{"compound": "ZrTaCoNi3", "space_group": "R3m", "method": "WC", "remark": "doubtful: it includes the strain energy of another functional's geometry", "ΔH_mix relative to ZrTaCo₄ (F-43m) and ZrTaNi₄ (F-43m) [meV atom⁻¹]": -3.798}
{"compound": "rhombohedral ZrTaCo₃Ni", "space_group": "R3m", "method": "LDA", "remark": "doubtful: it includes the strain energy of another functional's geometry", "ΔH_mix relative to ZrTaCo₄ (F-43m) and ZrTaNi₄ (F-43m) [meV atom⁻¹]": 1.259}